crystal  space group  theory  formation energy [eV per atom]
orthorhombic NbTiYO6  Pna2_1, No. 33  r2SCAN  -3.4